We ran r²SCAN on the (11-20) surface of BaSr2Cu (R-3m) (4.3 Å film) and found that its theoretical band gap is 0.00 eV.
When Pb<sub>2</sub>AlHf<sub>5</sub> (I4/mcm) is calculated with HSE03, the theoretical band gap is 0.00 eV.
When the IrBa<sub>2</sub>O<sub>6</sub> (110) surface (Fm-3m) (thickness t = 8.6 Å) is calculated with r²SCAN, the theoretical band gap is 0.00 eV.
We ran HSE on the PdPtFeV (100) surface (I-4m2) (thickness t = 3.8 Å) and found that its theoretical band gap is 0.00 eV.
We ran BEEF-vdW on the ZnBaSi (11-20) surface (P6<sub>3</sub>/mmc) (thickness t = 4.3 Å) and found that its theoretical band gap is 0.40 eV.
We ran HSE on Zr<sub>2</sub>Ge (I4/mcm) and found that its theoretical band gap is 0.00 eV.
When the PbFCl-type yttrium oxide chloride (100) surface (thickness t = 3.9 Å) is calculated with HSE06@PBE, the theoretical band gap is 6.57 eV.
When NiYb<sub>2</sub>BaO<sub>5</sub> (Immm) is calculated with HSE (remark: 4f levels left out), the theoretical band gap is 3.34 eV.
When AuAgYMg (I4/mmm) is calculated with OFR2, the theoretical band gap is 0.00 eV.
When the (001) surface of Sr2IrN2 (I4/mmm) (12.4 Å film) is calculated with GGA-PBEsol, the theoretical band gap is 0.00 eV.
We ran HISS on the (110) surface of MgHgTe2 (I-42d) (9.1 Å film) and found that its theoretical band gap is 2.50 eV.
We ran r²SCAN on the Sn<sub>2</sub>Al<sub>3</sub>CoLa<sub>3</sub> (10-10) surface (P-62m) (thickness t = 19.2 Å) and found that its theoretical band gap is 0.00 eV.
We ran LDA on beta-disodium disulfide and found that its theoretical band gap is 1.09 eV.
When the (100) surface of Rb4GaI5 (I4) (11.2 Å film) is calculated with HSE, the theoretical band gap is 4.09 eV.
We ran r²SCAN on the Ga<sub>2</sub>MoTi<sub>3</sub> (010) surface (Cmmm) (thickness t = 12.9 Å) and found that its theoretical band gap is 0.00 eV.
We ran HSE on the (100) surface of Hf4Rh3Zn (I4/mmm) (6.9 Å film) and found that its theoretical band gap is 0.00 eV.